Calculated properties

r2SCAN+rVV10 gives a 2-atom bismuth cluster supported on clean CoSi2(111) with Si-Co-Si trilayer termination (most stable flat-lying geometry) a minimum intra-cluster Bi-Bi bond length of 3.17 Å, a shortest adsorbate–Co(surface) distance of 2.69 Å, a Bader charge transfer from the cluster to the support (positive when the cluster loses electrons) of 0.40 e, a Σm_Hirshfeld over the cluster atoms (spin only) of 0.0 μB and a cluster/support interaction energy with the isolated cluster kept at its adsorbed geometry (positive for attraction) of 5.29 eV.